Calculated properties

r2SCAN meta-GGA gives Y2Al25N27 in F222 a density of 3.47 g/cm³, an energy above competing phases of 105 meV/atom and a cohesive energy of 5.76 eV/atom.
r2SCAN+rVV10 predicts that Ag₂CdGeTe₄ in No. 82 has a bulk modulus of 46 GPa.